Formula, Symmetry, Case, Functional, Remark, Result
tetragonal ZrPd2, I4/mmm, cell parameters taken from TiPd2, N12, doubtful, average electron speed at the Fermi level 3.964 10⁵ m/s
tetragonal AgGa3, P4/mmm, -, HSEsol+SOC, doubtful, average electron speed at the Fermi level 10.90 10⁵ m/s
tetragonal Au2PdZn, P4/mmm, -, LDA, doubtful, average electron speed at the Fermi level 9.080 10⁵ m/s
cubic MoAl, Fd-3m, -, PBEsol, doubtful, average electron speed at the Fermi level 5.163 10⁵ m/s
orthorhombic ScInAuAl, Pmmm, cell parameters taken from ScInGaAl, HSE06, doubtful, average electron speed at the Fermi level 8.398 10⁵ m/s
Hf3Si, Pm-3m, -, PBEsol, -, average electron speed at the Fermi level 3.644 10⁵ m/s; direction-averaged ωp 4.580 eV; direction-averaged ρλ 11.16 10⁻¹⁶ Ω m²
tetragonal TiSi (titanium monosilicide), P4/mmm, cell parameters taken from TiAl, LDA, doubtful, average electron speed at the Fermi level 4.229 10⁵ m/s
NiAs-type scandium monotelluride, -, uniaxial [11-20] strain of +1.5%, HSE06, doubtful, average electron speed at the Fermi level 4.599 10⁵ m/s